Calculated properties

Crystal & Symmetry & System & Method & Result \\
\hline
Ag2BeSiTe4 & I-4 & (101) surface & r2SCAN+rVV10 & surface energy 0.45 J/m² \\
Fe3Pd4 & C2/m & - & phonons alone in PBEsol, with the spins held in order, at 300 K & phonon-limited mean free path of electrons at 300 K 65.5 nm; phonon-limited resistivity at 300 K 3.15 μΩ cm \\